Simulation summary

| Formula | Symmetry | System | Theory | Remark | Result |
|---|---|---|---|---|---|
| rhombohedral ordered Ge0.75Si0.25 | R-3m | biaxial ε∥ = +1%, (0001) plane | Tersoff (force field) | - | strain energy per atom 2.605 meV atom⁻¹; direction-averaged in-plane stress σip (positive for tension) 1.867 GPa |
| orthorhombic ordered In0.25Ga0.75Sb | Pmm2 | applied [001]–[100] shear of +3.6% | PBE+D3 | - | strain energy per atom 4.110 meV atom⁻¹; τ_shear 1.203 GPa |
| gallium mononitride | - | (11-20) biaxial strain, ε∥ = +3%, ε⊥ = 0 | GFN1-xTB (tight binding) | - | strain energy per atom 15.96 meV atom⁻¹; direction-averaged in-plane stress σip (positive for tension) 6.130 GPa |
| ordered W0.5Mo0.5SSe | - | isolated sheet, both in-plane lattice constants changed by +0.8% | GGA-PBE | - | strain energy per atom 1.829 meV atom⁻¹; mean in-plane 2D stress (positive = tensile) 1.178 N/m |
| orthorhombic Sc6GaN7 | Immm | biaxial ε∥ = -0.5%, (100) plane | PET-MAD-S 1.6 (machine-learned potential) | - | strain energy per atom 0.822 meV atom⁻¹; direction-averaged in-plane stress σip (positive for tension) -2.410 GPa |
| cubic magnesium monosulfide | F-43m | +1.5% uniaxial strain parallel to [111] | r²SCAN | - | strain energy per atom 1.203 meV atom⁻¹; σ_uniaxial (tensile > 0) 1.246 GPa |
| SnGe3Si2N8 | Pm | -1.6% biaxial strain in the (001) plane | GGA-PBEsol | doubtful | strain energy per atom 5.938 meV atom⁻¹ |
| trigonal platinum ditelluride | P-3m1 | biaxial ε∥ = -1.5%, (10-10) plane | MACE-MPA-0 (machine-learned potential) | - | strain energy per atom 3.321 meV atom⁻¹; direction-averaged in-plane stress σip (positive for tension) -1.393 GPa |
| W2Mo2S3Te5 | Pm | -1.2% biaxial strain in the (001) plane | rev-vdW-DF2 | - | strain energy per atom 4.162 meV atom⁻¹; direction-averaged in-plane stress σip (positive for tension) -2.422 GPa |
| bcc elemental iron | - | biaxial ε∥ = +3%, (111) plane | MEAM (force field) | - | strain energy per atom 22.93 meV atom⁻¹; direction-averaged in-plane stress σip (positive for tension) 9.851 GPa |
| tetragonal ordered Mo0.5W0.5O3 | P4mm | (001) biaxial strain, ε∥ = -2.4%, ε⊥ = 0 | SevenNet-0 (machine-learned potential) | - | strain energy per atom 26.95 meV atom⁻¹; direction-averaged in-plane stress σip (positive for tension) -12.83 GPa |
| tetragonal Pb3S2Se | I4/mmm | +1% uniaxial strain parallel to [001] | r²SCAN | - | strain energy per atom 1.065 meV atom⁻¹; σ_uniaxial (tensile > 0) 1.211 GPa |